DFT results

Compound; System; Method; Remark; Et − Ev (+2/0), a-HfO2 [eV]
oxygen vacancy (V_O) close to the interface between amorphous HfO2 and amorphous SiO2; z = 1.2 Å into amorphous HfO2, with z = 0 at interface 1; r2SCAN; "one site in one model; a nearby site is lower; a lower state of another sort isn't counted; a lower structure may be missing; the same calculation in HSE06 missed its lab check"; 3.01